| crystal | space group | functional | shear modulus (Hill average) [GPa] | Young's modulus (Hill average) [GPa] | Poisson's ratio (Hill average) | longitudinal speed of sound in a polycrystal [km/s] | transverse speed of sound in a polycrystal [km/s] | elastic Debye temperature [K] |
|---|---|---|---|---|---|---|---|---|
| CoNi6Cu5 | Immm | PET-OMat-S (machine-learned potential) | 72.46 | 191.6 | 0.322 | 5.519 | 2.829 | 422.4 |